Calculated properties

According to r2SCAN+rVV10, an unsupported 12-cation-layer (101) slab cleaved from ferroelectric o-ZrO2 (Pca21) (c as polar axis, F⁻ bound to the positive polar surface and F on O sites of the negative one, areal density 1 per 37 Å² each) (remark: not checked against measurements; the k-mesh can miss a band edge) has an electron affinity (from the bulk band edge, polarization's positive face) of 2.46 eV and an electron affinity (from the bulk band edge, polarization's negative face) of 2.99 eV. According to r2SCAN+rVV10, a free-standing (001) film of 3 cation layers cut from polar orthorhombic (Pca21) HfO2 (polar axis c, with 1 × (OH⁻ added on the positive face and H⁺ added on the negative face) per 26 Å² cell) (remark: not checked against measurements; sensitive to the arrangement of H; the k-mesh can miss a band edge) has an electron affinity (from the bulk band edge, polarization's positive face) of 1.99 eV and an electron affinity (from the bulk band edge, polarization's negative face) of 2.23 eV. At the one-shot HSE06 on r2SCAN+rVV10 orbitals and geometries level, an unsupported 2-cation-layer (010) slab cleaved from ferroelectric o-Hf0.5Zr0.5O2 (Pca21) (polar axis [001], Hf planes alternating with Zr planes, O → 2 F substitution at a coverage of 2 per 27 Å² on each surface) (remark: not checked against measurements; it may have no barrier to the lower form; only metastable; the k-mesh can miss a band edge) shows an electron affinity (from the bulk band edge, mean of both faces) of 4.91 eV.